Computed values

| Formula | Space group | System | Functional | Atomic volume [Å3/atom] |
|---|---|---|---|---|
| TaPtAl | F-43m | -2.4% uniaxial strain along [110] | EAM (force field) | 19.1 |